Computed values

the reaction O3* → O2* + O* on Rh(111) precovered with 4.0 Cl per nm², 1.01 nm² cell / RPBE//rev-vdW-DF2 (remark: not checked against measurements; an adsorbed state may be short-lived; it may split as it lands) / ΔE_rxn (species adsorbed separately): -2.14 eV
the reaction H2O* + Cl* → HCl* + OH* on Mo(110) / rev-vdW-DF2 (remark: not checked against measurements) / ΔE_rxn (species adsorbed separately): 1.05 eV
methylated a-SiO2 slab modeling SiOCH, bearing 2.8 Si-CH3 groups and 1.4 OH groups per nm², reaction O-[C3H9Si]* + Ta(NtBu)(NMe2)3 → O-Ta(NtBu)(NMe2)2* + [C3H9Si]NMe2 (Ta(NtBu)(NMe2)3 = (tert-butylimido)tris(dimethylamido)tantalum) at a full inhibitor layer of (dimethylamino)trimethylsilane (bound by SiMe3(NMe2) + H* → SiC3H9* + C2H7N; 0.7 per nm²), surface cell area 1.45 nm² / HSE06-D3(BJ)//r2SCAN+rVV10 (remark: not checked against measurements; one patch of a glass that a learned potential made; the slab may have a lower form) / energy of the adsorbed products relative to the separated reactants: -0.47 eV / energy of the separated products relative to the separated reactants: -0.43 eV
reaction Ti(Cp)* + H* → Ti* + CpH* on Si-terminated C49-TiSi2(021) (axes a < c < b) / r2SCAN+rVV10//rev-vdW-DF2 (remark: this method puts whole depositions too far uphill) / ΔE_rxn (species adsorbed separately): 1.95 eV
clean W(110) surface, reaction Hf(NEtMe)4 → C12H31HfN4* + H* (by C-H scission; Hf(NEtMe)4 = tetrakis(ethylmethylamido)hafnium) at a full inhibitor layer of butanethiol (bound by BuSH → C4H9* + S* + ½ H2; 2.7 per nm²), surface cell area 1.48 nm² / r2SCAN+rVV10 (remark: not checked against measurements; a product has no bond to the surface, and might desorb; the inhibitors move aside, over an unknown barrier) / energy of the adsorbed products relative to the separated reactants: -0.26 eV
cyclo[C(CHCH3)CHCHCHCH]* + * → cyclo[C(CHCH2)CHCHCHCH]* + H* on CoAl(110) (Al/Co-terminated) / RPBE//rev-vdW-DF2 (remark: not checked against measurements) / ΔE_rxn (species adsorbed separately): -0.26 eV
H-transfer step from adsorbed CH2CCHC to the Ru(10-15) surface, CH2CCHC* → CHCCHC* + H* / r2SCAN+rVV10//rev-vdW-DF2 (remark: not checked against measurements) / ΔE_rxn (species adsorbed separately): -0.05 eV
Si(001) 2×1 surface, H-terminated away from the reaction site, with one Ga atom immediately beneath the site, reaction Cl* + H* → HCl(g) (recombinative desorption) at the two atoms of one dimer (Si-Cl and Si-H), 2.36 nm² supercell / rev-vdW-DF2//r2SCAN+rVV10 (remark: not checked against measurements) / overall reaction energy, products separated: 2.26 eV / surface reaction energy excluding product desorption: 2.07 eV / E_des of the gaseous product: 0.19 eV